DFT results

- native oxide of tungsten, modeled as amorphous WO₃ with 4.1 OH per nm², bis(ethylcyclopentadienyl)ruthenium adsorbed on a full inhibitor layer of trimethoxy(propyl)silane (bound by Si(nPr)(OMe)3 + H* → SiC5H13O2* + CH4O; 2.0 per nm²), less one molecule per cell,, slab cell with a surface area of 1.46 nm²: transition-state theory on r2SCAN+rVV10 (remark: not checked against measurements; one patch of a glass that a learned potential made; with estimated vibrations) Arrhenius parameter Ea of molecular desorption at 250 °C 0.92 eV, log10 A (s⁻¹), molecular desorption, 250 °C 18.2, base-10 logarithm of the rate constant for desorption of the intact molecule in s⁻¹ at 150 °C 7.2, base-10 logarithm of the rate constant for desorption of the intact molecule in s⁻¹ at 250 °C 9.3, base-10 logarithm of the rate constant for desorption of the intact molecule in s⁻¹ at 350 °C 10.8
- am-Ga₂O₃, Ga atom (bonded to 4 O; to 5 O without the defect; 3.53 Å from the defect) at an O vacancy holding one H (charge -1; as H on metal; the missing O was bonded to 3 Ga; nearest metals Ga at 1.5 Å, Ga at 1.7 Å, Ga at 2.2 Å, Ga at 2.9 Å and Ga at 3.4 Å): r2SCAN (remark: not checked against measurements; a learned potential made the glass; metals trap two of the electrons, and in HSE06 such forms are almost never as stable as charge +1; includes a lasting rearrangement of the glass; without the cell's charged background, about 0.2 eV higher per unit of positive charge; with the core hole its sign may differ) Ga 1s binding energy shift without final-state effects, relative to the Ga average in the defect-free film -0.39 eV, defect-induced initial-state shift in the Ga 1s binding energy of the same atom -0.13 eV
- ZnInGaO₄ (R3m), gold replacing gallium, ordered cell, neutral defect: PBEsol on-site spring constant k_min of gold in the most compliant direction 6.8 eV/Å², on-site force constant of Au along the intermediate principal axis 29.2 eV/Å², Au self-force constant along the stiffest principal axis 36.2 eV/Å²
- the gas-phase abstraction TaCl5 + SiH3 → TaCl4 + SiH3Cl: ωB97M-V//ωB97X-D3(BJ) (remark: this method missed its lab check on transition metals' reaction enthalpies; strong spin-orbit coupling is left out) enthalpy change from reactants to products at 298 K -120.2 kJ/mol, reaction free energy ΔG at 100 °C and 1 bar -126.9 kJ/mol, reaction free energy ΔG at 200 °C and 1 bar -128.3 kJ/mol, reaction free energy ΔG at 300 °C and 1 bar -129.6 kJ/mol, reaction free energy ΔG at 400 °C and 1 bar -130.8 kJ/mol